[DFT (PBEsol)] Be6S5O [P31m], +1.6% biaxial strain in the (0001) plane: lowest optical-branch frequency at the BZ center (negative for an imaginary mode) = 171.2 1/cm, relative permittivity ε_r (electronic contribution, averaged over directions) = 5.303, zero-frequency electronic refractive index (directional average) = 2.303, birefringence n_∥ − n_⊥ relative to the optic axis = 0.021
[DFT (PBEsol)] tetragonal Cs₂SiCl₅I [I4mm, #107]: lowest optical-branch frequency at the BZ center (negative for an imaginary mode) = 37.34 1/cm, relative permittivity ε_r (electronic contribution, averaged over directions) = 3.116, zero-frequency electronic refractive index (directional average) = 1.765, birefringence n_∥ − n_⊥ relative to the optic axis = 0.040
[PET-MAD-S 1.6 (machine-learned potential)] trigonal BaCaAu₂Bi₂ [P3̄m1, #164]: lowest optical-branch frequency at the BZ center (negative for an imaginary mode) = 33.08 1/cm
[DFT (r2SCAN)] rhombohedral HgGa₄As₄Se [R3m, #160]: lowest optical-branch frequency at the BZ center (negative for an imaginary mode) = 23.07 1/cm